First-principles data

r²SCAN+U+rVV10 predicts that FeAl2Cl8 (C2/m, #12) has a total magnetic moment per atom of 0.00 μB per atom. r²SCAN+rVV10 predicts that CuClF4 (P2/c, #13) has a total magnetic moment per atom of 0.00 μB per atom. r²SCAN+U predicts that delafossite AgCrO2 (R-3m) has a total magnetic moment per atom of 0.00 μB per atom. r²SCAN+U predicts that Sr2FeZrO6 (P4/mmm, #123) has a total magnetic moment per atom of 0.40 μB per atom. DFT (r2SCAN) predicts that Mn3Ni12Sn (P4/mmm) has a total magnetic moment per atom of 1.09 μB per atom. r²SCAN+U gives FrMnVF6 (Imma) a total magnetic moment per atom of 0.00 μB per atom. DFT (r2SCAN) predicts that UNbB4 (P6/mmm, #191) has a total magnetic moment per atom of 0.00 μB per atom. DFT (r2SCAN) gives TiMn6Si6 (P6/mmm, #191) a total magnetic moment per atom of 0.00 μB per atom.